(2×1)-reconstructed silicon (100) surface with one bromine atom bonded to each dimer atom, one impact of a neutral 25 eV Ar atom, incident along the normal, on a line that passes 0.53 Å from Si 2.5 Å below the top and 1.39 Å from Si 3.8 Å below the top, slab at 0 K, depths below the host's highest atom, negative above it; r2SCAN molecular dynamics (remark: one trajectory, not a mean); kinetic energy of the projectile (at 1.2 fs) 25.03 eV; kinetic energy of the projectile (at 7.1 fs) 25.00 eV; kinetic energy of the projectile (at 13 fs) 24.65 eV; kinetic energy of the projectile (at 19 fs) 23.49 eV; kinetic energy of the projectile (at 25.2 fs) 21.84 eV; kinetic energy of the projectile (at 31.6 fs) 21.52 eV
bare W(100), one impact of a neutral 8 eV He atom, incident along the normal, on a line that passes 0.70 Å from W at the top and 1.64 Å from W 1.5 Å below the top, slab at 0 K, depths below the host's highest atom, negative above it; r2SCAN molecular dynamics (remark: one trajectory, not a mean); kinetic energy of the projectile (at 0.7 fs) 7.98 eV; kinetic energy of the projectile (at 4 fs) 7.91 eV; kinetic energy of the projectile (at 7.3 fs) 7.77 eV; kinetic energy of the projectile (at 10.7 fs) 6.75 eV; kinetic energy of the projectile (at 13.8 fs) 2.07 eV; kinetic energy of the projectile (at 15.9 fs) 4.03 eV
ML MoS2, one impact of a neutral 25 eV Xe atom, incident at 90° to the surface plane, undeflected path 1.44 Å from one S and 1.89 Å from a second, both in the topmost layer, target temperature 0 K, depth increasing inward from the highest host atom; r2SCAN molecular dynamics (remark: one trajectory, not a mean); kinetic energy of the projectile (at 1.3 fs) 25.03 eV; kinetic energy of the projectile (at 11.6 fs) 24.95 eV; kinetic energy of the projectile (at 22.3 fs) 24.29 eV; kinetic energy of the projectile (at 33.4 fs) 21.55 eV; kinetic energy of the projectile (at 45.7 fs) 14.62 eV; kinetic energy of the projectile (at 48.5 fs) 12.80 eV
pristine monoclinic HfO2(-111), one impact of a neutral 5 eV F atom, incident along the normal, aimed at a point 0.1 Å from the highest Hf atom, on a line that passes 1.69 Å from O at the top and 0.10 Å from Hf 0.9 Å below the top, slab at 0 K, at the moment of the greatest force on the projectile; r2SCAN molecular dynamics (remark: the total energy wasn't well conserved; one trajectory, not a mean); kinetic energy of the projectile 0.37 eV
bare Pt(111), one impact of a neutral 14.3 eV Xe atom, incident at 45° from the normal, on a line that passes 0.44 Å from Pt at the top and 1.89 Å from Pt at the top, slab at 0 K, depths below the host's highest atom, negative above it; r2SCAN molecular dynamics (remark: one trajectory, not a mean); kinetic energy of the projectile (at 1.3 fs) 14.37 eV; kinetic energy of the projectile (at 16.5 fs) 14.40 eV; kinetic energy of the projectile (at 30.6 fs) 14.41 eV; kinetic energy of the projectile (at 44.8 fs) 14.27 eV; kinetic energy of the projectile (at 59.1 fs) 13.51 eV; kinetic energy of the projectile (at 74 fs) 11.65 eV
(0001) surface of graphite, one impact of a neutral 30 eV Ar atom, incident along the normal, aimed at a point 0.1 Å from the highest C atom, on a line that passes 0.10 Å from C at the top and 1.36 Å from C at the top, slab at 0 K, depths below the host's highest atom, negative above it; r2SCAN molecular dynamics (remark: one trajectory, not a mean); kinetic energy of the projectile (at 1.1 fs) 30.03 eV; kinetic energy of the projectile (at 6.5 fs) 29.79 eV; kinetic energy of the projectile (at 12 fs) 27.67 eV; kinetic energy of the projectile (at 17.9 fs) 18.48 eV; kinetic energy of the projectile (at 22.5 fs) 9.41 eV; kinetic energy of the projectile (at 29.4 fs) 1.91 eV
restructured variant of non-crystalline Si3N4 carrying both NH and F, one impact of a neutral 25 eV Ar atom, target at 0 K, bombarded at normal incidence, line of incidence 0.33 Å from H (1.0 Å below the surface) and 0.78 Å from N (1.8 Å below), depth zero at the highest host atom, negative on the vacuum side; r2SCAN molecular dynamics (remark: the total energy wasn't well conserved; one trajectory, not a mean; a learned potential made the glass); kinetic energy of the projectile (at 1.2 fs) 25.04 eV; kinetic energy of the projectile (at 7.1 fs) 24.96 eV; kinetic energy of the projectile (at 13 fs) 23.89 eV; kinetic energy of the projectile (at 19.1 fs) 18.77 eV; kinetic energy of the projectile (at 23.4 fs) 13.32 eV; kinetic energy of the projectile (at 26.9 fs) 9.79 eV
rearranged form of amorphous SiO2 with F, one impact of a neutral 25 eV Ar atom, target at 0 K, bombarded at normal incidence, line of incidence 0.56 Å from F (1.4 Å below the surface) and 0.92 Å from Si (2.3 Å below), depth zero at the highest host atom, negative on the vacuum side; r2SCAN molecular dynamics (remark: the total energy wasn't well conserved; one trajectory, not a mean; a learned potential made the glass); kinetic energy of the projectile (at 67.3 fs) 2.17 eV; kinetic energy of the projectile (at 164.5 fs) 0.61 eV; kinetic energy of the projectile (at 271 fs) 0.63 eV; kinetic energy of the projectile (at 379.7 fs) 0.61 eV; kinetic energy of the projectile (at 487.6 fs) 0.61 eV
bare Cu(111), one impact of a neutral 5 eV Cl atom, incident along the normal, aimed at a point 0.1 Å from the highest Cu atom, on a line that passes 0.10 Å from Cu at the top and 1.36 Å from Cu 2.1 Å below the top, slab at 0 K, depths below the host's highest atom, negative above it; r2SCAN molecular dynamics (remark: the total energy wasn't well conserved; one trajectory, not a mean); kinetic energy of the projectile (at 1.3 fs) 6.68 eV; kinetic energy of the projectile (at 11.5 fs) 7.61 eV; kinetic energy of the projectile (at 21.1 fs) 7.82 eV; kinetic energy of the projectile (at 30.8 fs) 0.89 eV; kinetic energy of the projectile (at 41.4 fs) 1.17 eV; kinetic energy of the projectile (at 67.6 fs) 0.92 eV